Calculated properties

When a Si dangling bond (backed by three O) with added NH2 near the interface of SiO2 on Si(001) (3.1 Å into the amorphous SiO2 from interface 1) is calculated with HSE06 (remark: one site in one model; the site was built around H, so may be tight; a lower structure may be missing; not checked against measurements), the passivation reaction energy (negative if exothermic) exchanging atoms with N2 molecules and H2 molecules (Fermi level at mid-gap of Si) is -3.79 eV and the energy change on passivation by NH$_3$, giving off 1/2 H$_2$, with the Fermi level at the centre of the silicon band gap (negative if energy is released) is -2.68 eV. We ran one-shot HSE06 on r2SCAN+rVV10 orbitals and geometries on an unsupported (001) nanosheet of 6 cation layers taken from the θ polymorph of Al$_2$O$_3$ (C2/m) (3 H$_2$O adsorbed per side per 34 Å², (2×1) surface unit cell, indices of the 11.8 × 2.9 × 5.6 Å bulk cell) (remark: this method missed its lab check; some molecules are loosely bound and turn easily; sensitive to the arrangement of H; the k-mesh can miss a band edge) and found that its bulk-based ionization potential (IP) of the surface with higher E$_{vac}$ is 8.23 eV and its ionisation energy from the bulk band edge (face with the lower vacuum level) is 7.75 eV. When an O atom (bonded to 3 Ga; 3.80 Å from the defect) at interstitial H (charge +1; as a hydroxyl; nearest metals Ga at 2.4 Å, Ga at 2.5 Å, Ga at 2.7 Å, Ga at 3.1 Å and Ga at 3.3 Å) in amorphous Ga2O3 is calculated with r²SCAN (remark: not checked against measurements; a learned potential made the glass; includes a lasting rearrangement of the glass; without the cell's charged background, about 0.2 eV higher per unit of positive charge; with the core hole its sign may differ), the initial-state O 1s core-level binding energy shift relative to the O average in the defect-free film is -0.38 eV and the initial-state contribution to the O 1s binding energy shift, referenced to the same atom with no defect present is -0.01 eV. We ran HSE06 on complex of Cl_S and an adjacent in-plane V_S in a free-standing 2H-phase WS$_2$ monolayer (remark: not checked against measurements) and found that its E$_{form}$ (neutral) relative to the isolated Cl$_2$ molecule and α-S is 4.33 eV. When I* on N/Ti-terminated TiN(100) is calculated with optB88-vdW//rev-vdW-DF2 (remark: the same calculation in rev-vdW-DF2 missed its lab check), the energy of adsorption (negative = exothermic) is -3.05 eV and the formation energy w.r.t. HI(g) + H$_2$(g) is -1.97 eV. When the isolated neutral N–As diatomic system (lowest state found, E(AB) − E(A) − E(B)) is calculated with scalar-relativistic r2SCAN (remark: not checked against measurements), the interaction potential at an internuclear distance of 0.9 Å is 58.51 eV, the interaction potential at an internuclear distance of 1 Å is 32.04 eV, the interaction potential at an internuclear distance of 1.1 Å is 15.55 eV, the interaction potential at an internuclear distance of 1.2 Å is 5.675 eV, the interaction potential at an internuclear distance of 1.3 Å is 0.026 eV and the interaction potential at an internuclear distance of 1.4 Å is -2.973 eV. When Ti in place of one Ir atom 0.8 Å below the Si-terminated IrSi(011) surface (axes b < a < c) is calculated with r2SCAN+rVV10 on rescaled rev-vdW-DF2 geometries (remark: the same calculation in rev-vdW-DF2 missed its lab check on pure metals), the Ti_Ir defect formation energy with chemical potentials from solid Ti and solid Ir is 0.04 eV and the segregation energy E$_{seg}$ with respect to the same type of site at a depth of 3.5 Å (negative if this site is favoured) is 0.13 eV. We ran PBEsol on HSE06 geometries on Ti-site Cu in anatase titanium dioxide (space group #141) (charge +2, spin 5/2, about Cs symmetry, nucleus: O with 2 Ti at 1.92 to 1.94 Å and 1 Cu at 1.93 Å, 1.93 Å from the atom with the most spin) (remark: a lower, rearranged state exists) and found that its a$_{iso}$(¹⁷O) is -11.2 MHz, its ¹⁷O dipolar hyperfine coupling T (A∥ = a$_{iso}$ + 2T) is -3.91 MHz, its e²qQ/h for ¹⁷O is -3.93 MHz and its Voronoi atomic spin population ρ is 0.143 electrons. When BrNO⁺ → Br⁺ + NO in the gas phase is calculated with ωB97M-V//ωB97X-D3(BJ) (remark: not checked against measurements), the reaction energy for dissociation at 0 K is 2.89 eV. When Al_Ta substitutional defect in amorphous Ru$_{50}$Ta$_{50}$ (sample mean, one value per site) is calculated with RPBE on r2SCAN geometries (remark: not checked against measurements; a learned potential made the glass; only 2 sites gave a value; sites were chosen for an easy hop of the host's atom), the E$_m$ into a neighbouring V_Ta is 0.44 eV. We ran DD-r2SCAN + one-dimensional multiphonon theory with HSE06 coupling on Si-site Cd in beta-silicon nitride (space group #176) (net spin moment: 2 μB for charge 0, 1 μB for charge -1) (remark: the spin is unsure; from an extrapolated curve; near or past the s-wave limit, so it only shows fast capture; such values missed their lab check badly, and real capture can be far faster) and found that its σ$_p$(T = 300 K) for direct multiphonon capture of a hole at a defect of charge -1 is 1.3e-13 cm². When aluminum substituting for indium together with added hydrogen near the amorphous Al$_2$O$_3$/amorphous In$_3$GaZn$_2$O$_8$ interface (distance from interface 1 into the amorphous Al$_2$O$_3$: 0.1 Å) is calculated with r²SCAN (remark: one site in one model; this method missed its lab check), the O-H bond length, charge state +1 is 0.972 Å, the oxygen–hydrogen harmonic stretching wavenumber, charge state +1 is 3644 1/cm, the anharmonic O–H stretching frequency, charge state +1 is 3457 1/cm, the O-D stretch frequency in the harmonic approximation, charge state +1 is 2653 1/cm and the ν$_{anh}$(O-D), charge +1 is 2553 1/cm. We ran r²SCAN on an In atom (bonded to 6 O; 3.88 Å from the defect) at an O vacancy holding two H (charge +2; as one H on metal and a hydroxyl; the missing O was bonded to 1 In and 3 Zn; nearest metals Zn at 1.7 Å, Zn at 2.2 Å, Zn at 2.2 Å, In at 2.5 Å and Zn at 3.0 Å) in amorphous multicomponent oxide with In, Ga and Zn cations in a mole ratio of 2:1:3 (remark: such values missed their lab check, which had only other elements; a learned potential made the glass) and found that its ¹¹⁵In quadrupole coupling C_Q (eQV_zz/h) is 294 MHz and its EFG asymmetry parameter η is 0.67. When rutile TiO$_2$ with 2 Ti replaced by Y and 1 oxygen vacancy in a supercell of 8 formula units (most stable configuration found, (001)-oriented film, -2% in-plane biaxial strain, Imm2 symmetry) is calculated with r2SCAN+rVV10 (remark: not checked against measurements), the O character of the VBM is 0.98, the Ti weight at the conduction band minimum (CBM) is 0.93 and the O weight at the conduction band minimum (CBM) is 0.06. We ran r²SCAN on Cl on O's site in amorphous In-Zn oxide (In:Zn = 5:1) (at an O site originally bonded to In at 2.04 Å, In at 2.11 Å, In at 2.15 Å) (remark: a learned potential made the glass; not checked against measurements; one site in one model) and found that its reaction energy E$_r$ for occupying the vacant O site from ½Cl$_2$ (charge state going from 0 to +1, electron chemical potential at the CBM, negative if downhill) is -2.69 eV and its reaction energy E$_r$ for occupying the vacant O site from ½Cl$_2$ (charge state going from +2 to +1, electron chemical potential at the CBM, negative if downhill) is -1.64 eV. When the Σ41 (443)[1-10] symmetric tilt grain boundary in diamond-cubic Si is calculated with r²SCAN, the radius of the largest interstitial hole, to the nearest nucleus is 2.73 Å. When coherently strained Ti on Mo(110) (θ = 1 ML) is calculated with r2SCAN+rVV10, the electronic work function (EWF) is 4.12 eV, the min. distance, first deposited layer to substrate molybdenum atoms is 2.67 Å, the Bader charge per atom in the first layer is 0.44 e, the layer-resolved Hirshfeld spin moment per atom of the top layer, absolute value is 1.13 Bohr magnetons and the d-band center of the top layer relative to the Fermi level is 1.38 eV. We ran PBE0-D3(BJ)//ωB97X-D3(BJ) on the process CFClBrI(g) + e⁻ → CClBrI(g) + F⁺(g) + 2e⁻ and found that its thermodynamic threshold energy at 0 K is 21.66 eV. When the complex formed by a H interstitial defect and Si-site Zr in alpha-quartz silica (space group #154) (charge 0, spin 1/2, about C1 symmetry, nucleus: O with 2 Si at 1.61 Å, 3.72 Å from the atom with the most spin) is calculated with r2SCAN on HSE06 geometries (remark: this charge is never the stable one), the e²qQ/h for ¹⁷O is -5.41 MHz and the Voronoi atomic spin population ρ is 0.044 electrons. We ran RPBE//rev-vdW-DF2 on the reaction Mo(C6H6)(CO)2* → Mo(CO)2* + C6H6* on Mo(110) (remark: a much lower path may exist; DFT didn't follow the whole path) and found that its activation energy from the adsorbed reactant is 2.90 eV. We ran detailed balance with unit sticking on rev-vdW-DF2 on I* on Al/Rh-terminated RhAl(110) (remark: this method missed its lab check on binding energies) and found that its log10 of the desorption rate constant in s⁻¹ at 200 °C is -18.9, its log10 of the desorption rate constant in s⁻¹ at 300 °C is -13.2 and its log10 of the desorption rate constant in s⁻¹ at 400 °C is -9.2. We ran r2SCAN+rVV10 on a surface Ru atom (bonded to O and 9 Ru, and to F of the adsorbate; 1.2 Å below the adsorbate-free surface's top heavy atom; one of 3 alike) beside reacted NF3 (split into FN (on Ru) and 2 × F (on Ru)) on Ru(0001) with one hcp-bound O atom per four top-layer Ru atoms (2×2 periodicity) (adsorbed at an areal density of 0.99/nm²) (remark: other products may be lower) and found that its Ru–O bond length is 2.01 Å, its smallest bonded Ru–Ru distance is 2.56 Å, its maximum Ru–Ru bond length is 2.84 Å and its interatomic distance of the Ru-F bond (substrate to adsorbate) is 2.23 Å. When a single N-for-O substitution in an amorphous oxide with cation composition In:Ga:Zn = 3:1:2 (O position, pre-defect bond distances (Å): 1.88 (Ga), 1.98 (Zn), 2.11 (In), 2.27 (In)) is calculated with HISS (remark: a learned potential made the glass; not checked against measurements, and a related check on crystals missed; a single hole may be bound too weakly; one site in one model; may include the glass's own relaxation; a lower form of another sort isn't counted), the transition level ε(0/+1) measured down from the CBM is 0.79 eV, the transition level ε(-1/0) measured down from the CBM is 1.75 eV, the transition level ε(0/+1) measured from the VBM is 2.26 eV and the transition level ε(-1/0) measured from the VBM is 1.30 eV. We ran HSE06 on r2SCAN geometries on an O atom (bonded to 2 In and 1 Ga; 1.72 Å from the defect) at interstitial H (charge -1; as a hydroxyl; nearest metals Zn at 2.4 Å, In at 2.5 Å, In at 2.6 Å, In at 2.9 Å and In at 3.1 Å) in amorphous multicomponent oxide with In, Ga and Zn cations in a mole ratio of 5:1:3 (remark: such values missed their lab check; a learned potential made the glass; it may ionize in a larger cell; metals trap two of the electrons, and in HSE06 such forms are almost never as stable as charge +1; includes a lasting rearrangement of the glass) and found that its oxygen-17 quadrupolar coupling C_Q is 3.82 MHz.